Calculated properties

Formula  Space group  Theory  Energy of formation [eV/atom]
hexagonal SrNb$_{10}$SiO$_{19}$  #173  DFT (r2SCAN)  -2.77